Simulation summary

rev-vdW-DF2 run on HfZrNi₄ intermetallic (F-43m, no. 216), neutral Ni vacancy, 24 atoms per supercell finished: density of states within about 0.4 eV of the Fermi energy = 0.953 states/eV per atom
rev-vdW-DF2 run on Ge₃SeS₂ (Ima2, no. 46) finished: atomic volume = 22.2 Å^3/atom